| crystal | case | method | mean r(Cr–N) [Å] | mean r(Cr–C) [Å] | shortest non-bonded C...H distance between molecules [Å] | closest approach of hydrogen atoms in different molecules [Å] | shortest non-bonded O...H distance between molecules [Å] |
|---|---|---|---|---|---|---|---|
| solid Cr(C5Me5)(C6H10)(NO) (C6H10 has SMILES C=C(C)C(=C)C) | molecular crystal, space group P21/c, 4 formula units per primitive cell | rev-vdW-DF2 | 1.658 | 2.202 | 2.69 | 2.14 | 2.51 |